crystal & case & method & result \\
\hline
second saddle point on the aqueous H$_2$O$_2$ cleavage path of the Sc-O bond of ScF$_2$(H$_2$O)-OSc(OH)$_2$(H$_2$O) (cluster model of Sc$_2$O$_3$) with the H$_2$O$_2$ O-O bond unbroken & 3 further explicit waters, etchant at 1 mol/L, a path on which the metal first binds the new group; at this point: H transfer & ωB97M-V/SMD//B3LYP-D4 & Wiberg bond index of the Sc–O bond to the leaving group 0.47; charge of the central Sc in Knizia's intrinsic atomic orbital scheme 1.39 e; IAO charge on the leaving O -0.82 e \\
the first intermediate in the aqueous cleavage of the Sc-O bond of Sc(OH)2(H2O)-OSi(OH)3 (a cluster model of a silicate of Sc) by F⁻ & 3 further explicit waters, etchant at 1 mol/L, a path on which the metal first binds the new group; at this point: with the bond whole and a new group other than water on the metal & ωB97M-V/SMD//B3LYP-D4 & Wiberg bond index of the Sc–O bond to the leaving group 0.46; charge of the central Sc in Knizia's intrinsic atomic orbital scheme 1.34 e; IAO charge on the leaving O -1.03 e; Sc-F Wiberg bond order (new bond) 0.58 \\